Simulation summary

Crystal & Symmetry & Method & Remark & Formation energy per atom [eV/atom] \\
\hline
A15 Nb$_{3}$Ir & - & SCAN & - & -0.58 \\
triclinic ordered MgAu$_{2}$Se$_{0.5}$S$_{3.5}$ & P1 & GGA-PBEsol & - & -0.45 \\
MgYNi2Bi2 & P-3m1 & r2SCAN+rVV10 & doubtful: it includes the strain energy of another functional's geometry & -0.35 \\
Ga2Al2N3As & Cmm2 & MACE-MPA-0 (machine-learned potential) & - & -0.51 \\
hexagonal KICl$_{2}$ & P6$_{3}$/mmc & GGA-PBEsol & - & -1.20 \\
tetragonal AgSc$_{2}$AsSe$_{2}$ & I$\bar{4}$m2 & r2SCAN+SOC & - & -1.14 \\
HgBe4STe4 & R3m & PET-MAD-S 1.6 (machine-learned potential) & - & -0.43 \\
orthorhombic TaTiCN & Pmm2 & r2SCAN-L & - & -0.79 \\
Hf3TiCN3 & P3m1 & TPSS & doubtful: it includes the strain energy of another functional's geometry & -1.53 \\
Mg2HfZn3 & P4/mmm & optB86b-vdW & doubtful: it includes the strain energy of another functional's geometry & -0.14 \\
rhombohedral In$_{7}$As$_{2}$Sb$_{5}$ & R3m & LDA & doubtful: it includes the strain energy of another functional's geometry & -0.11 \\
monoclinic BaSrPtO$_{3}$ & C2/m & BLYP & doubtful: it includes the strain energy of another functional's geometry & -2.29 \\
tetragonal V$_{3}$Mo$_{2}$Pd & P4/mmm & GGA-PBEsol & - & -0.11 \\
hexagonal ordered Mg$_{2}$PdSn$_{0.5}$Ge$_{0.5}$ & P$\bar{6}$m2 & r²SCAN & - & -0.43 \\
monoclinic LiHTe & P2$_{1}$/m & MACE-MPA-0 (machine-learned potential) & doubtful: it relaxed to a cell whose proportions differ from the given one's by over 8% & -0.39 \\
trigonal In$_{3}$Ga$_{3}$S$_{3}$Te$_{2}$Se & P31m & rev-vdW-DF2 & doubtful: it includes the strain energy of another functional's geometry & -0.42 \\